DFT results

When trigonal ordered AgGaS₀.₅Te₁.₅ (P3m1, #156) is calculated with PET-OMAD-S (machine-learned potential) (remark: doubtful: it includes the strain energy of another functional's geometry), the formation energy per atom is 0.00 eV/atom. We ran AM05 on tetragonal ordered PbS₀.₅Se₀.₂₅Te₀.₂₅ (I4̄m2, #119) and found that its formation energy per atom is -0.44 eV/atom. When tetragonal Al1 Au4 Zn2 (I4/mmm, #139) is calculated with optB86b-vdW, the formation energy per atom is -0.21 eV/atom. We ran MS-B86bl on monoclinic Pt3 S4 Te2 (C2/m, #12) (remark: doubtful: it includes the strain energy of another functional's geometry) and found that its formation energy per atom is -0.28 eV/atom. We ran PET-MAD-S 1.6 (machine-learned potential) on hexagonal ordered K₂NaP₀.₅As₀.₅ (P6̄m2, #187) and found that its formation energy per atom is -0.47 eV/atom. We ran DFT (LDA) on tetragonal Hf1 N2 Sc1 (P4/mmm, #123) (remark: doubtful: it includes the strain energy of another functional's geometry) and found that its formation energy per atom is -2.31 eV/atom. We ran DFT-HSE06 on monoclinic Ga1 La1 Se2 (P2₁, #4) and found that its formation energy per atom is -1.52 eV/atom. When rhombohedral Se1 Te5 Zn6 (R3, #146) is calculated with vdW-DF3-opt2, the formation energy per atom is -0.47 eV/atom. When tetragonal Se1 Si1 Y2 (P4/mmm, #123) is calculated with DFT-r2SCAN, the formation energy per atom is -1.53 eV/atom. We ran r2SCAN+rVV10 on monoclinic Se2 Sn3 Te1 (C2/c, #15) and found that its formation energy per atom is -0.37 eV/atom. When rhombohedral Bi1 Li2 O6 Ta1 (R3, #146) is calculated with TM, the formation energy per atom is -2.04 eV/atom. We ran DFT-PBEsol on Mg2Mn5STe6 (R3m) (remark: not the ground state) and found that its formation energy per atom is -0.17 eV/atom. When tetragonal Mo2 Rh1 V3 (P4/mmm, #123) is calculated with DFT-HSE06 (remark: doubtful: it includes the strain energy of another functional's geometry), the formation energy per atom is -0.27 eV/atom. When tetragonal Mg1 Pt2 Sr1 Ta1 (I4̄m2, #119) is calculated with DFT-r2SCAN, the formation energy per atom is -0.64 eV/atom. We ran DFT-PBEsol on hexagonal Ga1 Pt5 (P6̄2m, #189) and found that its formation energy per atom is -0.21 eV/atom. We ran DFT-HSE06 on monoclinic Cd2 O3 Zn1 (Cc, #9) and found that its formation energy per atom is -1.17 eV/atom.